Simulation summary

1. Au$_2$AgAl intermetallic [Immm]: HSE06 V/N 16.9 Å3/atom
2. MgCdZnMoO$_6$ [R3]: EV93 (remark: doubtful) electron effective mass m* 1.65 m0